Within PBEsol, Cr₄AlS₈ (F4̄3m, #216) is found to have a magnetic moment of 0.08 Bohr magnetons per atom.